At the RPBE on r2SCAN+rVV10 geometries level, one Ru atom on free-standing pristine monolayer 1H-MoS₂, at 2% biaxial tension (remark: the same calculation in r2SCAN+rVV10 missed its lab check) shows an adsorption energy at the most stable site, relative to the isolated atom (positive = bound) of 2.36 eV and an energy at the top of the pass-through barrier, relative to the atom far from the sheet of 0.12 eV.